Computed values

Task: estimate the SCAN+rVV10 result for Sn substituting for Al in ZrCu4Al [F-43m] (1 in 4) (remark: doubtful: it includes the strain energy of another functional's geometry).
Answer: energy of substitution 0.82 eV